## InSe4Sn3(110) surface (space group P4/mmm), 5.9 Å thick
r²SCAN results
vacuum work function: 4.22 eV

## Au3Zr(100) surface (space group Pmmn), 4.8 Å thick
r2SCAN+SOC results
vacuum work function: 4.58 eV

## NbW2Mo, (010) film, about 9 Å thick (on the ordered crystal's own axes)
HSE06 results
vacuum work function: 4.64 eV

## In2Rh(10-10) surface (space group P-62m), 19.2 Å thick
N12 results
vacuum work function: 3.92 eV

## Fe3MnNi3Pt(110) surface (space group P4mm), 5.5 Å thick
HSE06 results
vacuum work function: 4.50 eV

## Ag3Al, (11-20) film, about 9 Å thick, with Au for the outermost Ag
PBEsol results
vacuum work function: 4.81 eV

## MgPdRhSc(110) surface (space group F-43m), 6.7 Å thick
HISS results
vacuum work function: 3.99 eV

## Sr2NiCu (space group P63/mmc), (10-10) surface, 7.2 Å film
HSEsol results
vacuum work function: 2.85 eV